Computed values

Calculations on Al2 Ba2 Ga2 S1 Se7 (Cm) with PBEsol yield an energy of formation of -1.20 eV per atom.
With r²SCAN+rVV10, we obtain for Cr substituting for Se (site 2 of 2) in beta-SeO2 (Pmc21) (1 in 8) a net spin moment of the cell of 2 μB.
With PBEsol, we obtain for C8 Mg3 Sr1 (Cm) an energy of formation of 0.45 eV per atom.
With HSE06, we obtain for Cs1 Cu1 Se1(100) surface (Cmcm) (8.2 Å film) an ionization potential of 3.53 eV.
Calculations on Ge2 Pd2 S4 Se1 Te1 (Cm) with LDA (remark: doubtful: it includes the strain energy of another functional's geometry) yield an energy of formation of -0.35 eV per atom.
Calculations on Mo1 Ta1 W5(100) surface (Fmm2) (7.9 Å film) with MACE-MPA-0 (machine-learned potential) yield a surface energy of 3.73 J/m².
Calculations on In6 La1 Ni4(001) surface (I-42m) (14.2 Å film) with HISS (remark: doubtful: it includes the strain energy of another functional's geometry) yield a surface energy of 1.43 J/m².
Calculations on Ag3AlGa2S6 (P31m) with PBEsol yield a volume of 18.3 Å³ per atom.
With vdW-DF2, we obtain for Cd1 Pb3 S5 Sn1(11-20) surface (R3m) (8.2 Å film) an ionization potential of 5.05 eV.
Calculations on As4 Be1 Ge1 Si1 Zn1 (C2) with r2SCAN yield a mean distance from Si to its 4 nearest neighbours of 2.371 Å and a mean distance from Ge to its 4 nearest neighbours of 2.434 Å.
With r2SCAN, we obtain for Al2 Nb1 Pt3(101) surface (P4/mmm) (8.2 Å film) a density of states within about 0.2 eV of the Fermi level of 0.419 states/eV per atom.
With r²SCAN+SOC, we obtain for As1 Fe5(010) surface (Cmmm) (5.9 Å film) a density of states within about 0.2 eV of the Fermi level of 0.769 states/eV per atom, a largest spin moment on one atom of 2.915 μB and a largest orbital moment on one atom, in size of 0.057 μB.